{"compound": "Mo", "space_group": "Im-3m", "system": "H-O pair (interstitial H and interstitial O), 108-site supercell, 2.54 Å apart, sharing no host neighbours, H beside 4 Mo, O beside 4 Mo", "method": "PBEsol on rescaled r2SCAN geometries", "remark": "not checked against measurements", "E_bind (> 0 attractive, < 0 repulsive) [eV]": 0.133}
{"compound": "cobalt", "space_group": "Fm-3m", "system": "C-H interstitial pair, supercell, N_sites = 108", "method": "r2SCAN meta-GGA", "remark": "not checked against measurements; r2SCAN overstates cobalt's moment", "E_bind for the most energetically favourable geometry found (positive if bound) [eV]": 0.077}
{"compound": "one Zr atom on free-standing monolayer 1H-MoTe2 with two Te vacancies, one in each face and as close as they can be", "method": "HSE06+rVV10 on r2SCAN+rVV10 geometries", "remark": "the same calculation in r2SCAN+rVV10 missed its lab check; at its deepest site the atom has taken the place of one Mo, which it pushed off", "binding energy at the most stable site, relative to the free atom (positive = bound) [eV]": 7.36, "ΔE_min (ref. adatom on pristine sheet) [eV]": -4.77}
{"compound": "single Se atom on suspended monolayer h-BN with a tetravacancy formed by removing one N and its three nearest neighbours, its 6 edge atoms substituted by O", "method": "HSE06-D3(BJ) on r2SCAN+rVV10 geometries", "remark": "barely checked against measurements; a site away from the opening is lower", "binding energy at the most stable site (relative to the free atom, positive if bound) [eV]": 0.25, "ΔE_trap at the deepest site (relative to a pristine-sheet adatom, negative if trapped) [eV]": 0.23}